r2SCAN on HSE06 geometries predicts that the C$_{\mathrm{Si}}$-O$_{\mathrm{i}}$ complex in β-silicon nitride (charge -1, spin 1/2, about C1 symmetry, nucleus: N with 2 Si at 1.71 Å, with the most spin) (remark: this charge is never the stable one) has a ¹⁴N NQCC of 5.08 MHz and a spin density integrated over the atom's Voronoi cell of 0.752 electrons.